formula & space group & functional & result \\
\hline
Cr1 Li4 Mn2 P3 & #129 & r²SCAN & density 3.13 g/cm^3; decomposition energy (negative if stable) 58 meV per atom; energy of cohesion 3.29 eV atom⁻¹; total density of states (TDOS) at EF 0.23 per eV per atom \\
Ba2SiO4 & Cmc21 & GGA-PBE & magnetic moment 0.0 μB per atom \\